First-principles data

r2SCAN+rVV10 gives the band of the antisymmetric Si-O stretch of O bonded to two Si (the higher in wavenumber of 2 such; one mode per cell) at the reacting site after the step O-H* + O-Si(nPr)Cl2* → (O)2Si(nPr)Cl* + HCl (earlier: Si(nPr)Cl3 binds at O-H and loses Cl as HCl) on amorphous SiO2 with a surface OH density of 4.1 nm⁻² (1.5 nm² cell) (remark: such values missed their lab check in r2SCAN+rVV10; one small patch, and a learned potential made the glass; the product may have lower forms) a harmonic frequency ω of 1053 cm⁻¹ and a ν̃_harm with H replaced by ²H of 1060 cm⁻¹.

r2SCAN+rVV10 predicts that a freestanding (001)-oriented HfO2 thin film 6 cation layers thick, cut from the ferroelectric orthorhombic Pca2_1 phase (polar axis c, with 1 × (O replaced by NH) on each face per 26 Å² cell, faces named by its polarization as cut) (remark: not checked against measurements; the film left that phase as it relaxed, and what it became depends on the search) has a deviation of the cation interplanar spacing d_2,3 from its bulk value (planes indexed from the surface with positive polarization charge) of 4.1 %, a deviation of the cation interplanar spacing d_3,4 from its bulk value (planes indexed from the surface with positive polarization charge) of 3.8 % and a deviation of the cation interplanar spacing d_4,5 from its bulk value (planes indexed from the surface with positive polarization charge) of 4.1 %.